First-principles data

Formula	Functional	Remark	Static dielectric constant
glassy Al2O3–HfO2–La2O3 (39.7 mol% Al2O3, 52.9 mol% HfO2, 7.4 mol% La2O3)	r2SCAN meta-GGA	a learned potential made the glass	14.6